First-principles data

Calculations on a Sc₂Hf₃Ge₄(011) slab (Pnma, orthorhombic) with DFT-r2SCAN yield a surface energy of 1.63 J/m2.
Calculations on SrIr4Ge2 (P42/mnm) with DFT-r2SCAN yield a shear modulus of 83 GPa and a Young's modulus of 216 GPa.
With DFT-r2SCAN, we obtain for LaIrSn (P6̄2m, hexagonal) a bulk modulus of 112 GPa.
With optB86b-vdW, we obtain for Sn4SbTe3 (R-3m) a volume of 31.1 Å³/atom.
Calculations on SrCaCoN₂ (C2/m, monoclinic) with DFT-r2SCAN (remark: without scattering by spins) yield a lattice thermal conductivity along a at 300 K by the Boltzmann equation in r2SCAN of 4.43 W/(m K), a lattice thermal conductivity along b at 300 K by the Boltzmann equation in r2SCAN of 4.46 W/(m K), a lattice thermal conductivity along c at 300 K by the Boltzmann equation in r2SCAN of 4.10 W/(m K), a mean lattice thermal conductivity with one isotope of each element at 300 K by the Boltzmann equation in r2SCAN of 4.55 W/(m K) and a lattice thermal conductivity in its best direction at 300 K by the Boltzmann equation in r2SCAN of 5.17 W/(m K).
With DFT-PBEsol, we obtain for Nb₃Cr₃N (Fd3̄m, cubic) (wavelength: 633, thickness: 10) a least plasma energy over polarisations of 1.74 eV, a ratio of the second-greatest to the greatest of the three principal plasma energies of 1, a reflectance at 633 nm of 63 %, a plasmonic quality −ε1/ε2 at 633 nm of 0.00, a lightness L* of 83 and a redness a* of 0.00.
With r2SCAN+rVV10, we obtain for ordered CdTe₀.₂₅Se₀.₇₅ (P4̄3m, cubic) a volume of 29.9 Å³/atom.
With Boltzmann equation in r2SCAN+rVV10, we obtain for chalcopyrite LiGaTe2 (I-42d) a share of the lattice thermal conductivity that is tunnelling between modes at 300 K by the Boltzmann equation in r2SCAN of 1.42 %, a ratio of the best direction's lattice thermal conductivity to the worst's at 300 K by the Boltzmann equation in r2SCAN of 1.36, a lattice thermal conductivity in its worst direction at 300 K by the Boltzmann equation in r2SCAN of 5.28 W/(m K), a mean width of the phonons, as a share of their frequency, at 300 K by the Boltzmann equation in r2SCAN of 1.01 % and a mean lattice thermal conductivity in r2SCAN with dispersion forces at 300 K of 5.91 W/(m K).
With the Boltzmann equation for a metal (on r2SCAN's electron-phonon coupling, with PBEsol's spin-orbit correction), we obtain for Ta₄GaC₂ (Cmcm, orthorhombic) a mean free path of electrons at 300 K in r2SCAN, with any correction for spin-orbit coupling of 4.9 nm, a phonon-limited resistivity at 300 K in r2SCAN, with any correction for spin-orbit coupling of 51.09 μΩ cm, a resistivity at 300 K of a square wire 8 nm wide in r2SCAN, with any correction for spin-orbit coupling of 50.9 μΩ cm, a Drude lifetime of the electrons at 300 K in r2SCAN, with any correction for spin-orbit coupling of 10.4 fs, a ratio of the highest to the lowest resistivity by direction of 2.41 and a phonon-limited resistivity at 300 K along the best direction of 34.66 μΩ cm.
With r2SCAN+rVV10, we obtain for an In₂BiAs(112) slab (P4̄m2, tetragonal) an ionization potential of 4.54 eV.
With r2SCAN+rVV10, we obtain for an In₄S₃(010) slab (Pnnm, orthorhombic) a surface energy of 0.38 J/m2.
Calculations on Mg4ZnSe5 (R3m) with Meep, on r2SCAN with the gap of HSE06 yield an efficiency of a flat lens's zone at 633 nm of 39.7 %.
Calculations on an iron monoboride(010) slab (Cmcm, orthorhombic) with DFT-r2SCAN yield a surface energy of 2.42 J/m2.
With DFT-r2SCAN, we obtain for La₂Pt₄Cu₃ (Cmce, orthorhombic) a density of 12.81 g/cm³, an energy above competing phases of 74 meV/atom, a cohesive energy of 5.43 eV/atom and a states at Fermi level of 0.36 per eV per atom.
Calculations on Nd4ZnTe3 (Pm-3m) with r2SCAN+rVV10 yield a formation energy of -1.34 eV/atom.
Calculations on LiSiB (F-43m) with DFT-r2SCAN yield a density of 2.45 g/cm³, an energy above competing phases of 38 meV/atom and a cohesive energy of 4.32 eV/atom.
With DFT-r2SCAN, we obtain for a Ce₄N₃F(110) slab (Cmmm, orthorhombic) a surface energy of 1.18 J/m2.
With DD-r2SCANH with spin-orbit coupling, we obtain for potassium iodate (R3c, rhombohedral) a calculated band gap of 5.24 eV. Experimentally, KIO3 (P1) has an optical gap of 4.02 eV (single crystal, 298 K, optical absorption edge).
With DFT-r2SCAN, we obtain for TiPd₂Al₃ (P4/mmm, tetragonal) a width of the hyperbolic range of photon energy of 0.00 eV, a chroma C* of 10, a lightness L* of 78, a redness a* of -1, a yellowness b* of 10 and a least plasma energy over polarisations of 4.24 eV.
Calculations on PbGa₂O₄ (Ama2, orthorhombic) with DFT-r2SCAN yield a bulk modulus of 67 GPa.
With DFT-HSE06, we obtain for zinc pyroarsenate (C2/c, monoclinic) a calculated band gap of 4.18 eV.
Calculations on a Fe₆Ge₅(201̄) slab (C2/m, monoclinic) with DFT-r2SCAN yield a surface energy of 1.24 J/m2.
With Boltzmann equation in r2SCAN+rVV10, we obtain for BeZnGe₂As₄ (I4̄2m, tetragonal) (temperature: 750) a mean width of the phonons, as a share of their frequency, at 750 K by the Boltzmann equation in r2SCAN of 1.75 % and a share of the lattice thermal conductivity that is tunnelling between modes at 750 K by the Boltzmann equation in r2SCAN of 1.41 %.
With r2SCAN+U, we obtain for TlBa2FeO5 (Cmc21) a density of 6.93 g/cm³ and an energy above competing phases of 49 meV/atom.
Calculations on ordered Mg₀.₇₅Zn₀.₂₅S (P4̄3m, cubic) with r2SCAN+rVV10 yield a volume of 21.7 Å³/atom.
With Boltzmann transport with scattering in proportion to the density of states (r2SCAN's bands fitted to HSE06's, with spin-orbit coupling), we obtain for LiBO2 (I-42d) (temperature: 900, bands: hse06, doping: 19) a Seebeck coefficient with 10¹⁹ electrons per cm³ at 900 K, with scattering in proportion to the density of states of -310 μV/K and a Seebeck coefficient with 10¹⁹ holes per cm³ at 900 K, with scattering in proportion to the density of states of 584 μV/K.
With DFT-r2SCAN, we obtain for CaIr₂Ga₂ (P4/nmm, tetragonal) a shear modulus of 35 GPa and a Young's modulus of 97 GPa.
With DFT-r2SCAN, we obtain for Al₃O₃N (R3̄m, rhombohedral) a density of 3.74 g/cm³, an energy above competing phases of 58 meV/atom and a cohesive energy of 6.21 eV/atom. Experiment gives Al3O3N (cubic, Fd-3m) a density of 3.78 g/cm³ (calculated from lattice parameter).
Calculations on Sr₂CdP₂ (Cmc2₁, orthorhombic) with Boltzmann equation in r2SCAN+rVV10 yield a share of the lattice thermal conductivity that is tunnelling between modes at 300 K by the Boltzmann equation in r2SCAN of 3.84 %, a ratio of the best direction's lattice thermal conductivity to the worst's at 300 K by the Boltzmann equation in r2SCAN of 1.94, a lattice thermal conductivity in its worst direction at 300 K by the Boltzmann equation in r2SCAN of 1.96 W/(m K), a mean width of the phonons, as a share of their frequency, at 300 K by the Boltzmann equation in r2SCAN of 1.50 % and a mean lattice thermal conductivity in r2SCAN with dispersion forces at 300 K of 2.8 W/(m K).
With vdW-DF-cx, we obtain for Ti₂Nb₃Mo₄ (P3̄m1, trigonal) a volume of 16.1 Å³/atom.
With DFT-r2SCAN, we obtain for a ThAl₄Si₂(151) slab (Cmmm, orthorhombic) a work function of 3.69 eV.
With DFT-r2SCAN, we obtain for the (111) surface of Th2In (I4/mcm) a work function of 3.46 eV.